Simulation summary

HfAgF6 (Fm-3m)
functional: PBEsol
heat of formation: -2.74 eV atom⁻¹

RhCo7 (Fm-3m), (001)-plane biaxial strain: +4.5%
functional: r2SCAN
DOS within ~0.2 eV of E_F: 0.785 states/eV per atom
spin polarization near E_F: -67.70 %
maximum site-projected spin moment: 2.033 μ_B

HfSb (P4/nmm)
functional: RPA@r2SCAN
heat of formation: -0.52 eV atom⁻¹

CoNi3 (I4/mmm)
functional: PBEsol
net magnetization: 0.87 μB per atom
lab value: CoNi3 (Fm-3m): saturation moment per atom = 0.9 μB (extrapolated to 0 K and infinite field, magnetic induction)

Al6N5Sb (R3)
functional: WC
remark: doubtful: it includes the strain energy of another functional's geometry
heat of formation: -0.89 eV atom⁻¹

Ir5Co (Amm2), moments alternating up-down-up-down
functional: BLYP
remark: doubtful
E − E(parallel-spin start): 23.81 meV per Co atom

HfMoSnS6 (Cm)
functional: rev-vdW-DF2
mean atomic volume: 21.0 Å^3/atom

Ta4Ni3 (P6/mmm)
functional: r2SCAN
elastic constant C33: 443.6 GPa
elastic constant C44: 98.99 GPa
VRH Poisson's ratio: 0.262
aggregate compressional wave velocity V_P: 5.198 km/s
polycrystalline transverse sound velocity: 2.952 km/s
Debye temperature from elastic wave velocities: 400.2 K

chalcopyrite silver aluminum telluride, biaxially strained by +3% in the (100) plane, cell otherwise fixed
functional: PBEsol
electron effective mass: 0.09 m_0

SnBe3S3Se (Pmm2)
functional: LDA
mean atomic volume: 17.7 Å^3/atom

Mo2O2ICl7 (P1), at 1 GPa
functional: HLE17
remark: doubtful
hole effective mass (harmonic mean over directions): 2.855 m_0

lithium bismuthate (R3c)
functional: PBEsol
Debye temperature from elastic wave velocities: 431.8 K